First-principles data

Cd₆S₂SeTe₃ (space group Cm) was studied in GW (G₀W₀@PBEsol), where its computed largest Eg near the Fermi energy equals 0.844 eV and its computed occupied-unoccupied gap equals 0.844 eV.

The Au_Zn defect (site 2 of 2) in ScZn₂BiO₆ (space group R3) (1 in 8) was studied in DFT-r2SCAN, where its substitution energy equals 5.1 eV.